DFT results

formula & case & functional & remark & bond length O-Ru [Å] & height above the adsorbate-free surface's top heavy atom [Å] \\
\hline
clean GaN(10$\bar{1}$0) surface & O atom (in O4Ru; bonded to Ru) of reacted RuO4 (split into O3Ru (on Ga and N) and O (on Ga)), θ = 1.01 nm⁻² & r2SCAN+rVV10 & other products may be lower & 1.67 & 3.4 \\